TaCu6Al5 (Cmmm), (001) biaxial strain, ε = +0.8% | hybrid DFT (HSE06) | calculated bandgap: 0.00 eV
TiMnCoGa (F-43m), (001) biaxial strain, ε = -2.4% | DFT (r2SCAN) (remark: doubtful) | calculated bandgap: 0.00 eV
sodium octafluorotantalate (C2/c), (100) biaxial strain, ε = +1% | evGW0@r2SCAN | calculated bandgap: 10.03 eV
Bi2Sb2SeTe5 (Cm) | HSE06@PBE | calculated bandgap: 0.59 eV
Nb3Zr2W3 (Immm), +1.2% shear strain between [100] and [001] | hybrid DFT (HSE06) | calculated bandgap: 0.00 eV
Zn2SeTe (Cm) | hybrid DFT (HSE06) | calculated bandgap: 1.48 eV [observed: ZnSe0.5Te0.5 (alloy, F-43m): band gap = 2.12 eV]
La5Ga4 (C2/m), at the lattice parameters of La5Si4 | HISS | calculated bandgap: 0.00 eV
Cu3IrIn8 (Pm-3m), at 1.5 GPa | DFT (PBEsol) | calculated bandgap: 0.00 eV
CuAu-ordered InGaP2 (P-4m2) | HSE03 | calculated bandgap: 1.61 eV [observed: InGaP2 (phase not stated): band gap = 1.86 eV (lattice-matched to GaAs; varies with ordering)]
La4PtSeS2 (Imma), Imma chemical order, 46% hetero-pairs | hybrid DFT (HSE06) | calculated bandgap: 0.00 eV
Mn5CoNi (R3m), (0001) biaxial strain, ε = -2% | DFT (PBEsol) | calculated bandgap: 0.00 eV
InRhF6 (R-3) | DFT-LDA | calculated bandgap: 1.27 eV
Be2Zn3SSe4 (I-4m2) | evGW@r2SCAN | calculated bandgap: 3.64 eV
K2VI5Br (I4mm) | PBEsol+DMFT | calculated bandgap: 0.00 eV
BaCuSb (P63/mmc) | DFT-LDA | calculated bandgap: 0.00 eV
TiPtS2Se2 (P-3m1), -0.75% biaxial strain in the (11-20) plane | rVV10 | calculated bandgap: 0.00 eV